Within HISS, P on Si's site with added H near the interface of HfO2/SiO2 on Si(001) (at a depth of 7.2 Å in Si, measured from interface 1 between its upper (001) face and SiO₂) (remark: one site in one model; the passivant doesn't stay bonded at the defect; the same calculation in HSE06 missed its lab check) is found to have a transition level above valence band of Si (+2/0) of 0.51 eV.

N_Si + H near the HfO₂/Si(001) interface (depth 8.2 Å in the Si, lower (001) face against HfO₂, interface 2) was studied in r2SCAN (remark: one site in one model; one charge is only metastable; the passivant doesn't stay bonded at the defect; the same calculation in HSE06 missed its lab check), where its transition level above valence band of Si (+1/0) equals -0.53 eV.

an O vacancy with added H and OH near the interface of SiO2 on Si(001) (model 2) (distance from interface 1 into the Si: 0.8 Å) was studied in TASK (remark: one site in one model; one charge is only metastable; a lower structure may be missing; its rebonding leaves an atom further out short of a bond; the same calculation in HSE06 missed its lab check), where its transition level above valence band of Si (0/-1) equals 3.25 eV, its transition level above valence band of Si (0/-2) equals 2.14 eV and its transition level above valence band of Si (-1/-2) equals 1.04 eV.